Formula	Symmetry	Functional	Electron band mass [m0]
Cs2PtCl2Br2	Pmm2	vdW-DF3-opt2	0.81